First-principles data

Formula & Space group & Case & Theory & Result \\
\hline
AlNbO4 & I-4m2 & started as I-4m2 & r2SCAN & lattice constant a 3.806 Å; lattice constant c 9.460 Å; density 4.457 g/cm³; mean distance to the nearest neighbour 1.925 Å; shortest distance from Al to another atom 1.906 Å \\
Ru2As3Bi & Pm & - & r2SCAN & lattice constant a 5.631 Å; lattice constant b 3.101 Å; lattice constant c 6.415 Å; density 9.431 g/cm³; mean distance to the nearest neighbour 2.488 Å; mean distance from Bi to its 4 nearest neighbours 2.697 Å \\
Ga2PSb & C2/m & - & PBEsol & lattice constant a 6.388 Å; lattice constant b 3.657 Å; lattice constant c 7.053 Å; density 6.158 g/cm³; mean distance to the nearest neighbour 2.619 Å; β of the conventional cell 107.0 ° \\
AlSc2N3 & P-3m1 & biaxially strained by +0.8% in the (0001) plane & r2SCAN & lattice constant a 3.116 Å; lattice constant c 7.510 Å; density 4.179 g/cm³; mean distance to the nearest neighbour 2.175 Å; shortest distance from Al to its first shell of neighbours 2.121 Å; longest distance from Al to its first shell of neighbours 2.121 Å \\